According to r2SCAN+rVV10, trigonal Zn4Re2Te5O26 [P-3, trigonal] has a bulk modulus K of 68 GPa.
According to HSE06, triclinic LiCaLaWO6 [P-1, triclinic] has a calculated bandgap of 4.72 eV.
At the r2SCAN+rVV10 level, orthorhombic AlOCl [Pmmn, orthorhombic] shows a bulk modulus K of 54 GPa.
According to PBEsol, tetragonal Ca2Ru2Al2B [I4/mmm, tetragonal] has a bulk modulus K of 79 GPa.
At the r2SCAN+rVV10 level, a neutral copper vacancy (Vac_Cu) in monoclinic Tl2CuVSe4 [C2, monoclinic] shows a total magnetic moment difference (cell with one vacancy minus perfect cell) of 0.00 μB.
At the r2SCAN+rVV10 level, monoclinic Rb16K16NaO8Cl15 [P2, monoclinic] shows a bulk modulus K of 18 GPa.
According to r2SCAN+rVV10, rhombohedral ordered Hg0.25Cd0.75Te2 [R-3, rhombohedral] has a modulus of rigidity of 14 GPa and a Young's modulus (Y) of 37 GPa.
According to r²SCAN, CsRbTlAlS4 [C2/c] has a cell volume per atom of 30.1 Å^3/atom.